Computed values

formula  symmetry  system  functional  remark  result
O6 Ru1 Sr3  C2/m, #12  -1.5% [100] uniaxial strain, lateral dimensions fixed  PBEsol  -  density of states within about 0.2 eV of the Fermi energy 0.484 states/eV per atom; spin polarization around the Fermi energy 92.21 %; maximum site-projected spin moment 1.268 Bohr magnetons; E_strained − E_unstrained 2.174 meV atom⁻¹; uniaxial normal stress (compression negative) -2.958 GPa
Br2 Cl1 Rb3  P-3m1, #164  -  SevenNet-l3i5 (machine-learned potential)  -  bulk modulus K 10 GPa
C6 Si3 Sn1 Ta2  P1, #1  with the lattice vectors of Ge2SnSi3C6  r2SCAN  -  density of states within about 0.4 eV of the Fermi energy 0.248 states/eV per atom
Au1 H2 Li1 S2  Pm, #6  -  r2SCAN  -  directional harmonic mean hole mass ⟨1/mh*⟩⁻¹ 0.376 m0
Hg4ZnSeTe4  I-4m2  +2% biaxial strain in the (001) plane  vdW-DF  -  computed VBM–CBM gap 0.00 eV
Al6C3N2  R-3m  -  SCAN+rVV10  -  computed VBM–CBM gap 0.00 eV
Ba2 Fe2 O5  P4/mmm, #123  -  r2SCAN  not the ground state  formation energy -2.23 eV atom⁻¹
Fe1 Ga1 Sn1 Zr6  P-6, #174  -  mBEEF  -  computed VBM–CBM gap 0.00 eV